DFT results

At the rVV10 level, AsSI (C2/m, No. 12) (remark: without LO-TO splitting) shows a highest zone-center phonon frequency of 337 cm⁻¹. According to rev-vdW-DF2, Ge3S4Se2 (P3m1) (remark: doubtful: it includes the strain energy of another functional's geometry) has a formation energy of -0.23 eV per atom. According to GGA-PBEsol, TiSi4C5 (Imm2) has a calculated smallest direct gap of 1.181 eV. At the PET-OMat-S (machine-learned potential) level, TiMoN (P31m, No. 157) shows a bulk modulus of 245 GPa. At the v2-sregTM level, Ge5SSe3Te (R3m, No. 160) (remark: doubtful: the gap is so narrow that the bands may be inverted) shows a mean electron effective mass of 0.26 electron masses. At the DFT-LDA level, Ti5HfCN5 (P3m1, No. 156) (remark: doubtful: it includes the strain energy of another functional's geometry) shows a formation energy of -1.95 eV per atom. According to r2SCAN+SOC, Ta3IrGa5 (P-62m, No. 189) has a density of states within about 0.2 eV of the Fermi level of 0.633 states/eV per atom. At the MGGAC level, Cu2GaBS4 (I-4, No. 82) shows a mean electron effective mass of 0.60 electron masses. According to GGA-PBEsol, MgZn3Se2Te2 (P3m1) (remark: without LO-TO splitting) has a highest zone-center phonon frequency of 304 cm⁻¹. At the HSE level, TaNbCo2Ge2 (P-4m2) shows a calculated band gap of 1.71 eV. According to r2SCAN0, KPtO6I (P312, No. 149) has a calculated smallest direct gap of 4.924 eV. According to DFT-LDA, Pt2MgGa (P4/mmm, No. 123) (same cell size and shape as Pt2AgGa) has a calculated band gap of 0.00 eV. At the r²SCAN level, LuScAu2O6 (P2/m, No. 10) (biaxially strained by +4.5% in the (100) plane, cell otherwise fixed) shows an energy relative to the unstrained cell of 62.61 meV/atom and a mean in-plane stress, positive in tension of 15.00 GPa. According to r²SCAN, Ba2SrCa7Zn2 (I4mm, No. 107) (same cell size and shape as Ba2SrCa7Mg2) has a lowest optical phonon at the zone centre (negative if imaginary) of 38.78 cm⁻¹. According to PBEsol+DMFT, ZrNi4Cu (F-43m, No. 216) has a largest lasting moment of a d shell in the paramagnet of 0.100 μB, a largest instantaneous moment of a d shell of 1.013 μB and a mass enhancement of the quasiparticles of 1.499. At the HSE level, Rh2PtGa (P4/mmm, No. 123) shows a volume of 14.0 Å³ per atom. At the GGA-PBEsol level, Li4RaSb2 (R-3m) (remark: without LO-TO splitting) shows a highest zone-center phonon frequency of 364 cm⁻¹. At the r2SCAN+D4 level, SrInGaSe4 (I222, No. 23) shows a hole mass (harmonic mean over directions) of 0.761 m_e, a highest zone-centre vibration of the computed cell of 268.0 cm⁻¹ and an energy of mixing from SrIn2Se4 and SrGa2Se4 in the I422 structure of 3.111 meV/atom. At the HSE level, Ga2AlSb3 (P31m) shows a calculated band gap of 0.79 eV. At the GGA-PBEsol level, Ga4C3 (R-3m, No. 166) shows a formation energy of 0.50 eV per atom. According to HSE, TiNbAl4 (F-43m) (on the lattice of LuNbAl4) has a density of states within about 0.2 eV of the Fermi level of 0.373 states/eV per atom. According to SCAN, LaHfBiO6 (P312, No. 149) has a volume of 15.0 Å³ per atom. At the HSE level, HfMn2Pt9 (P-3m1, No. 164) shows a net magnetic moment of 0.93 μB per atom. According to PET-MAD-S 1.6 (machine-learned potential), Ca2BN2H (R-3m, No. 166) has a formation energy of -1.14 eV per atom. At the PET-OMat-S (machine-learned potential) level, Zr3As4 (I-43d, No. 220) shows a longitudinal speed of sound in a polycrystal of 5.010 km/s, a transverse speed of sound in a polycrystal of 2.602 km/s and an elastic Debye temperature of 321.4 K. According to EAM (force field), Mo3Co3Al2 (R32, No. 155) has a volume of 14.8 Å³ per atom. According to HSE, VWCN (Pmn2_1, No. 31) (same cell size and shape as NbWCN) has a density of states within about 0.2 eV of the Fermi level of 0.076 states/eV per atom. At the MS0 level, Li2PbGeSeS3 (Cm) shows a calculated band gap of 2.29 eV. According to MS2, ScAl2N3 (Imm2, No. 44) has a calculated smallest direct gap of 2.734 eV. At the SevenNet-0 (machine-learned potential) level, V2FePd5 (I4/mmm) shows a volume of 14.5 Å³ per atom. At the GGA-PBEsol level, ZrIn2Al (I-4m2, No. 119) shows a formation energy of -0.31 eV per atom. According to EAM (force field), TiFeNiAl (F-43m) (+4.5% biaxial strain in the (001) plane, other dimensions held) (remark: without LO-TO splitting) has a highest zone-center phonon frequency of 234 cm⁻¹.